At the DFT-PBEsol level, cubic Ag3NbS4 (space group I-43m) shows a wavenumber of the lowest-lying optical phonon at the Brillouin zone centre (negative if imaginary) of 30.69 cm⁻¹ and a ne − no of 0.000.
According to PBE0, tetragonal zircon BiVO4 (space group I41/amd) has a wavenumber of the lowest-lying optical phonon at the Brillouin zone centre (negative if imaginary) of 57.54 cm⁻¹.
According to SevenNet-l3i5 (machine-learned potential), monoclinic PdAu4Sn (space group C2/m) (+0.75% isotropic strain within the (010) plane) has a wavenumber of the lowest-lying optical phonon at the Brillouin zone centre (negative if imaginary) of 36.79 cm⁻¹.
At the DFT-HSE06 level, Sr2PbO4-type Cd2SnO4 shows a wavenumber of the lowest-lying optical phonon at the Brillouin zone centre (negative if imaginary) of 76.84 cm⁻¹.
At the r2SCAN+D3(BJ)-ATM level, Li2PdF3Cl (space group Amm2) shows a wavenumber of the lowest-lying optical phonon at the Brillouin zone centre (negative if imaginary) of -102.1 cm⁻¹.
At the DFT-PBEsol level, monoclinic Cs2NaLiZn2O4 (space group Cm) shows a wavenumber of the lowest-lying optical phonon at the Brillouin zone centre (negative if imaginary) of 33.40 cm⁻¹, an orientationally averaged electronic relative permittivity εr,∞ of 3.948 and a static refractive index n(0) averaged over directions of 1.987.
At the DFT-PBEsol level, BaPtAs2 (space group Cmcm) shows a wavenumber of the lowest-lying optical phonon at the Brillouin zone centre (negative if imaginary) of 64.92 cm⁻¹.
At the MACE-MPA-0 (machine-learned potential) level, MgZn3O4 (space group P-43m) shows a wavenumber of the lowest-lying optical phonon at the Brillouin zone centre (negative if imaginary) of 125.6 cm⁻¹.
At the DFT-PBEsol level, tetragonal Cd4S3Se (space group I4/mmm) (uniaxial strain ε = -2% along [100]) shows a wavenumber of the lowest-lying optical phonon at the Brillouin zone centre (negative if imaginary) of 45.67 cm⁻¹.
According to DFT-PBEsol, monoclinic In2PbBr2I2 (space group C2/m) has a wavenumber of the lowest-lying optical phonon at the Brillouin zone centre (negative if imaginary) of 27.69 cm⁻¹, an orientationally averaged electronic relative permittivity εr,∞ of 7.327 and a static refractive index n(0) averaged over directions of 2.707.
According to DFT-PBEsol, NbW3Al4 (space group Pm) (on the lattice of Ti3NbAl4) has a wavenumber of the lowest-lying optical phonon at the Brillouin zone centre (negative if imaginary) of 44.32 cm⁻¹.
According to DFT-r2SCAN, tetragonal Au2HgGeTe4 (space group I-42m) has a wavenumber of the lowest-lying optical phonon at the Brillouin zone centre (negative if imaginary) of 10.01 cm⁻¹.